DFT results

| compound | case | method | remark | result |
|---|---|---|---|---|
| aminated monoclinic HfO2(001), with 3.8 bridging NH2 and 3.8 bridging OH per nm² | band of the twist of NH2 bonded to two Hf (mixed with the wag of NH2 bonded to two Hf; one mode per cell) at the reacting site after the step N-H* + HfCl4 → N-HfCl3* + HCl, 1.1 nm² cell | rev-vdW-DF2 | such values missed their lab check in r2SCAN+rVV10; the product may have lower forms | harmonic normal-mode frequency 684 cm⁻¹ |
| the reactant complex of the gas-phase ligand exchange Ga(CH3)F2 + Al(CH3)3 → Ga(CH3)2F + Al(CH3)2F | singlet | ωB97X-D3(BJ) | - | d(Al–F) for the bond formed by the reaction 3.65 Å; Mayer bond index of the Al-F bond that the reaction creates 0.00 |